Simulation summary

r2SCANh predicts that F2Mg (#136) (in the unit cell of MnF2) has a calculated smallest direct gap of 7.853 eV.
PET-OMat-S (machine-learned potential) predicts that KO6ScSn2 (#25) ((010) biaxial strain, ε = +0.75%) has an energy relative to the unstrained cell of 0.953 meV/atom and a mean in-plane stress, positive in tension of 1.418 GPa.
DFT (PBE) gives Mg2Pb3Se5 (#139) (uniaxial [100] strain of +0.8%) a volume of 27.0 Å³/atom.
MACE-MPA-0 (machine-learned potential) predicts that AsEuPZn2 (#156) has an energy of formation of -0.72 eV/atom.